Computed values

polar orthorhombic (Pca21) HfO2 with Al on 3.12% of the cation sites, Y on 3.12% of the cation sites and compensating vacancies on 1.56% of the O sites, stress-free, one quasi-random Hf30AlYO63 cell, lowest unconstrained path found for polarization reversal in 32 formula units
functional: r²SCAN
remark: not checked against measurements
polarization reversal barrier: 43.4 meV per formula unit

polar orthorhombic (Pca21) ZrO2 with La on 6.25% of the cation sites, Sc on 6.25% of the cation sites and compensating vacancies on 3.12% of the O sites, stress-free, one quasi-random Zr28La2Sc2O62 cell, lowest unconstrained path found for polarization reversal in 32 formula units
functional: r²SCAN
remark: not checked against measurements; a more distorted form of the stress-free polar phase is lower; the saddle is unconfirmed
polarization reversal barrier: 11.0 meV per formula unit